formula & functional & remark & result \\
\hline
the gas-phase oxidative addition MoI4 + H2 → MoH2I4 & ωB97X-D3(BJ) & - & ΔS‡(298 K, 1 bar) relative to separated reactants on the singlet surface -115.2 J/(mol K); ΔE_ZPE (singlet TS minus separated reactants) 12.9 kJ/mol \\
gas-phase insertion Ti(N(CH3)2)2Cl2 + SiF2 → Ti(N(CH3)2)2(SiClF2)Cl & ωB97X-D3(BJ) & - & ΔS‡(298 K, 1 bar) relative to separated reactants on the singlet surface -180.7 J/(mol K); ΔE_ZPE (singlet TS minus separated reactants) 3.8 kJ/mol \\
gas-phase protolysis Si(CH3)(N(CH3)2)(OCH3)2 + CH3OH → Si(N(CH3)2)(OCH3)3 + CH4 & ωB97X-D3(BJ) & - & ΔS‡(298 K, 1 bar) relative to separated reactants on the singlet surface -204.8 J/(mol K); ΔE_ZPE (singlet TS minus separated reactants) -1.6 kJ/mol \\
the gas-phase ligand exchange RhCl3 + SiH2I2 → RhCl2I + SiH2ClI & ωB97X-D3(BJ) & a ground state's spin is unsure & entropy of activation at 298 K and 1 bar relative to the separated reactants on the triplet path -173.4 J/(mol K); zero-point vibrational energy (ZPVE) contribution to the enthalpy of activation from the isolated reactants on the triplet surface 3.4 kJ/mol \\
gas-phase formation of W(CH₃)₃(OH)₃ and CH₄ from W(CH₃)₄(OH)₂ and H₂O by protonolysis & ωB97X-D3(BJ) & - & ΔS‡(298 K, 1 bar) relative to separated reactants on the singlet surface -162.4 J/(mol K); ΔE_ZPE (singlet TS minus separated reactants) 0.5 kJ/mol \\
gas-phase insertion Ti(CH3)2Cp2 + SiF2 → Ti(SiF2CH3)(CH3)Cp2 & ωB97X-D3(BJ) & - & ΔS‡(298 K, 1 bar) relative to separated reactants on the singlet surface -185.9 J/(mol K); ΔE_ZPE (singlet TS minus separated reactants) 8.9 kJ/mol \\
vapor-phase conversion of Ru(CH₂CHCH₂)₂ into RuH(CH₂CHCH₂)₂(CH₃O) via CH₃OH oxidative addition & ωB97X-D3(BJ) & - & ΔS‡(298 K, 1 bar) relative to separated reactants on the singlet surface -166.4 J/(mol K); ΔE_ZPE (singlet TS minus separated reactants) -2.8 kJ/mol \\
SiHCl₃ + BBr₃ → SiBrCl₃ + BHBr₂ (gas-phase ligand exchange) & ωB97X-D3(BJ) & - & ΔS‡(298 K, 1 bar) relative to separated reactants on the singlet surface -171.8 J/(mol K); ΔE_ZPE (singlet TS minus separated reactants) 4.6 kJ/mol \\
WOF₄ + SiCl(CH₃)₃ → WOClF₃ + SiF(CH₃)₃ (gas-phase ligand exchange) & ωB97X-D3(BJ) & - & ΔS‡(298 K, 1 bar) relative to separated reactants on the singlet surface -179.5 J/(mol K); ΔE_ZPE (singlet TS minus separated reactants) 3.0 kJ/mol \\
protolytic cleavage of a ligand from RhF₆ by CH₃CH(CH₃)OH yielding Rh(CH₃CH(CH₃)O)F₅ and HF in the gas phase & ωB97X-D3(BJ) & - & entropy change from the separated reactants to the quartet transition state at 298 K and 1 bar -134.9 J/(mol K); ZPE contribution to the activation enthalpy ΔH‡ from separated reactants, quartet path -6.6 kJ/mol \\
gas-phase protolysis TaH3Cp2 + CH3OH → TaH3(CH3O)Cp + CpH & ωB97X-D3(BJ) & - & ΔS‡(298 K, 1 bar) relative to separated reactants on the singlet surface -147.2 J/(mol K); ΔE_ZPE (singlet TS minus separated reactants) -10.3 kJ/mol \\
vapor-phase conversion of Pt(CH₃)₂(CO)₂ into Pt(SiH₂Cl)(CH₃)₂Cl(CO)₂ via SiH₂Cl₂ oxidative addition & ωB97X-D3(BJ) & - & ΔS‡(298 K, 1 bar) relative to separated reactants on the singlet surface -189.1 J/(mol K); ΔE_ZPE (singlet TS minus separated reactants) 4.3 kJ/mol \\
gas-phase reaction of (1,3-butadiene)(cyclopentadienyl)rhodium with CH₃CH₂OH to form Rh(CH₂CHCHCH₂)(CH₃CH₂O) and cyclopentadiene & ωB97X-D3(BJ) & - & ΔS‡(298 K, 1 bar) relative to separated reactants on the singlet surface -166.0 J/(mol K); ΔE_ZPE (singlet TS minus separated reactants) -11.6 kJ/mol \\
gas-phase abstraction pathway from Ga(CH₃)₃ + CF₃ to Ga(CH₂)(CH₃)₂ + CHF₃ & ωB97X-D3(BJ) & - & entropy of activation at 298 K with respect to the free reactants (doublet channel, 1 bar standard state) -139.2 J/(mol K); ZPVE term in the enthalpy barrier for the doublet channel with respect to infinitely separated reactants -10.2 kJ/mol \\
the gas-phase protolysis ZrCl3I + HI → ZrCl2I2 + HCl & ωB97X-D3(BJ) & - & ΔS‡(298 K, 1 bar) relative to separated reactants on the singlet surface -138.9 J/(mol K); ΔE_ZPE (singlet TS minus separated reactants) -2.8 kJ/mol \\
vapor-phase conversion of Rh(CH₂CHCH₂)(CO)₂ into RhH(CH₂CHCH₂)F(CO)₂ via HF oxidative addition & ωB97X-D3(BJ) & - & ΔS‡(298 K, 1 bar) relative to separated reactants on the singlet surface -138.1 J/(mol K); ΔE_ZPE (singlet TS minus separated reactants) -1.3 kJ/mol \\